DFT results

Within DD-PBE0 on HSE06 geometries, a titanium interstitial defect (Ti_i) in monoclinic HfO2 (space group P2_1/c, monoclinic) (charge +3, spin 1/2, about C1 symmetry, nucleus: O with 1 Ti at 1.97 Å and 3 Hf at 2.14 to 2.23 Å, 1.97 Å from the atom with the most spin) is found to have an isotropic ¹⁷O hyperfine coupling a of 2.05 MHz, an axial ¹⁷O hyperfine coupling b (A∥ = a + 2b) of -4.07 MHz, a quadrupole coupling eQVzz/h of ¹⁷O of -1.33 MHz and a net spin on the atom (in its Voronoi cell) of 0.025 electrons. Within PBEsol on HSE06 geometries, F on O's site in HfSiO4 (space group I41/amd) (charge 0, spin 1/2, about Cs symmetry, nucleus: O with 1 Si at 1.65 Å and 2 Hf at 2.15 to 2.18 Å, 2.65 Å from the atom with the most spin) (remark: this charge is never the stable one) is found to have an isotropic ¹⁷O hyperfine coupling a of -64.9 MHz, an axial ¹⁷O hyperfine coupling b (A∥ = a + 2b) of -10.1 MHz and a net spin on the atom (in its Voronoi cell) of 0.079 electrons. Within r2SCAN on HSE06 geometries, the indium vacancy (VIn) in bixbyite In2O3 (space group Ia-3, cubic) (charge 0, spin 1/2, on the In site with 6 O at a mean 2.19 Å, about C2 symmetry, nucleus: O with 4 In at 2.16 to 2.23 Å, 2.78 Å from the atom with the most spin, mean of 2 alike) (remark: in a test radical the isotropic part was over 25% off the all-electron value) is found to have an isotropic ¹⁷O hyperfine coupling a of -5.94 MHz and an axial ¹⁷O hyperfine coupling b (A∥ = a + 2b) of -3.89 MHz. Within PBEsol on HSE06 geometries, the vacancy-tungsten pair (VIn–WIn) in InGaZnO4 (space group P2/m, monoclinic) (Ga and Zn ordered in rows, charge +2, spin 1, on the In site with 6 O at a mean 2.19 Å and the In site with 6 O at a mean 2.19 Å, about C2 symmetry, nucleus: O with 2 Ga at 1.87 to 2.20 Å and 2 Zn at 1.97 Å, 2.94 Å from the atom with the most spin, mean of 2 alike) is found to have an isotropic ¹⁷O hyperfine coupling a of -2.07 MHz, an axial ¹⁷O hyperfine coupling b (A∥ = a + 2b) of -5.22 MHz and a net spin on the atom (in its Voronoi cell) of 0.062 electrons. The aluminum vacancy (VAl) in α-Al2O3 (charge +1, spin 1, about C1 symmetry, nucleus: O with 1 O at 1.48 Å and 2 Al at 1.99 to 2.10 Å, 2.7 Å from the atom with the most spin) was studied in r2SCAN on HSE06 geometries (remark: the state is in doubt; in a test radical the isotropic part was over 25% off the all-electron value), where its isotropic ¹⁷O hyperfine coupling a equals -6.83 MHz and its axial ¹⁷O hyperfine coupling b (A∥ = a + 2b) equals -5.67 MHz. The hydrogen-vacancy pair (H_i–V_Si) in quartz (SiO2) (space group P3_221, trigonal) (charge -2, spin 1/2, about C1 symmetry, nucleus: O with 2 Si at 1.60 to 1.81 Å, part of the defect, 2.49 Å from the atom with the most spin) was studied in PBEsol on HSE06 geometries, where its isotropic ¹⁷O hyperfine coupling a equals -16.9 MHz, its axial ¹⁷O hyperfine coupling b (A∥ = a + 2b) equals -7.69 MHz, its quadrupole coupling eQVzz/h of ¹⁷O equals -6.04 MHz and its net spin on the atom (in its Voronoi cell) equals 0.046 electrons. An iron-for-zirconium substitution (FeZr) in baddeleyite (ZrO2) (charge +1, spin 5/2, about C1 symmetry, nucleus: O with 1 Fe at 2.07 Å and 3 Zr at 2.11 to 2.24 Å, 2.07 Å from the atom with the most spin) was studied in r2SCAN on HSE06 geometries (remark: in a test radical the isotropic part was over 25% off the all-electron value), where its isotropic ¹⁷O hyperfine coupling a equals -14.7 MHz and its axial ¹⁷O hyperfine coupling b (A∥ = a + 2b) equals -3.39 MHz. Within r2SCAN on HSE06 geometries, Al on Zn's site next to a vacancy of Zn in wurtzite ZnO (space group P63mc) (charge 0, spin 1/2, about C1 symmetry, nucleus: O with 3 Zn at 2.00 to 2.01 Å, with the most spin) (remark: in a test radical the isotropic part was over 25% off the all-electron value) is found to have an isotropic ¹⁷O hyperfine coupling a of -68.3 MHz and an axial ¹⁷O hyperfine coupling b (A∥ = a + 2b) of -82.4 MHz. The germanium vacancy (VGe) in rutile GeO2 (space group P4_2/mnm, tetragonal) (charge -3, spin 1/2, about C1 symmetry, nucleus: O with 3 Ge at 1.87 to 1.91 Å, 2.65 Å from the atom with the most spin) was studied in PBEsol on HSE06 geometries, where its isotropic ¹⁷O hyperfine coupling a equals -0.21 MHz, its axial ¹⁷O hyperfine coupling b (A∥ = a + 2b) equals -4.85 MHz, its quadrupole coupling eQVzz/h of ¹⁷O equals 7.08 MHz and its net spin on the atom (in its Voronoi cell) equals 0.027 electrons. Within HSE, the vacancy-nitrogen pair (VO–NO) in HfZrO4 (space group Pc, monoclinic) (polar orthorhombic phase, Hf and Zr in alternate (001) planes, charge 0, spin 1/2, on the O site with 1 Hf and 2 Zr at a mean 2.11 Å and the O site with 2 Hf and 2 Zr at a mean 2.19 Å, about C1 symmetry, nucleus: O with 2 Zr at 2.14 to 2.16 Å and 2 Hf at 2.14 to 2.28 Å, 2.16 Å from the atom with the most spin) is found to have an isotropic ¹⁷O hyperfine coupling a of -15.0 MHz, an axial ¹⁷O hyperfine coupling b (A∥ = a + 2b) of -2.11 MHz, a quadrupole coupling eQVzz/h of ¹⁷O of -1.18 MHz, a field-gradient asymmetry η of 0.82, a net spin on the atom (in its Voronoi cell) of 0.015 electrons and a net s spin on the atom (in its PAW sphere) of 0.002 electrons. N on O's site in ZrSiO4 (space group I41/amd) (charge 0, spin 1/2, about Cs symmetry, nucleus: O with 1 Si at 1.63 Å and 2 Zr at 2.13 to 2.29 Å, 2.83 Å from the atom with the most spin, mean of 2 alike) was studied in HSE, where its isotropic ¹⁷O hyperfine coupling a equals -7.83 MHz, its axial ¹⁷O hyperfine coupling b (A∥ = a + 2b) equals -3.76 MHz, its net spin on the atom (in its Voronoi cell) equals 0.021 electrons, its net s spin on the atom (in its PAW sphere) equals 0.001 electrons and its net p spin on the atom (in its PAW sphere) equals 0.017 electrons. Within PBEsol on HSE06 geometries, Al on Ti's site next to a vacancy of O in anatase TiO2 (space group I41/amd) (charge +2, spin 1/2, about C1 symmetry, nucleus: O with 3 Ti at 1.93 to 1.99 Å, 2.71 Å from the atom with the most spin) (remark: the defect's images may have set the spin's place) is found to have an isotropic ¹⁷O hyperfine coupling a of -6.76 MHz, an axial ¹⁷O hyperfine coupling b (A∥ = a + 2b) of -10.2 MHz, a quadrupole coupling eQVzz/h of ¹⁷O of -1.11 MHz and a net spin on the atom (in its Voronoi cell) of 0.065 electrons. Fe on Sn's site in rutile SnO2 (space group P42/mnm) (charge +1, spin 3/2, about D2h symmetry, nucleus: O with 1 Fe at 1.90 Å and 2 Sn at 2.12 to 2.15 Å, 1.9 Å from the atom with the most spin, mean of 4 alike) was studied in PBEsol on HSE06 geometries (remark: the ground state is unsure), where its isotropic ¹⁷O hyperfine coupling a equals -3.27 MHz, its axial ¹⁷O hyperfine coupling b (A∥ = a + 2b) equals 4.71 MHz, its quadrupole coupling eQVzz/h of ¹⁷O equals 6.43 MHz and its net spin on the atom (in its Voronoi cell) equals 0.095 electrons.